First-principles data

Within r²SCAN, the (010) surface of Li4SbN3 (Ibca) is found to have a surface energy of 1.03 J/m^2. Within r²SCAN, the (101) facet of Ca3LaNi2Co2N4 (Cmm2) is found to have a surface energy of 1.41 J/m^2. Within r²SCAN, the (221) facet of Cu3Au-type MnPt3 is found to have a surface energy of 1.99 J/m^2. The (110) facet of Na2Mg3Pb2 (Ibam) was studied in r²SCAN, where its surface energy equals 0.36 J/m^2. Within r²SCAN, the (013) facet of NaCdBi (Pnma) is found to have a surface energy of 0.35 J/m^2. Within r2SCAN+D4, the (001) facet of La4SbO4I (P-1) is found to have a surface energy of 0.80 J/m^2. Within r²SCAN, the (102) facet of Zr2SnO2 (I4/mmm) is found to have a surface energy of 1.06 J/m^2. Within r²SCAN, the (110) facet of BeB2O4 (Pna21) is found to have a surface energy of 1.10 J/m^2. The (010) surface of MnCoSi2 (P21) was studied in r²SCAN, where its surface energy equals 1.92 J/m^2. The (10-1) facet of Li6Sb2O7 (P1) was studied in r²SCAN, where its surface energy equals 0.54 J/m^2. The (20-1) facet of CsFeSe2 (C2/m) was studied in r2SCAN+rVV10, where its surface energy equals 0.20 J/m^2. Within r²SCAN, the (111) facet of Zr4CoPd4Pb4 (P-43m) is found to have a surface energy of 1.48 J/m^2. Within r²SCAN, the (111) facet of VMn4B3 (I4/mcm) is found to have a surface energy of 2.77 J/m^2. Within r²SCAN, the (001) facet of AgIn(SeO4)2 (C2/m) is found to have a surface energy of 0.35 J/m^2. Within r²SCAN, the (112) facet of ZrTi3CrMn3Fe4 (Pm) is found to have a surface energy of 2.24 J/m^2. The (110) facet of Mg2Si5N8 (Cc) was studied in r²SCAN, where its surface energy equals 2.11 J/m^2.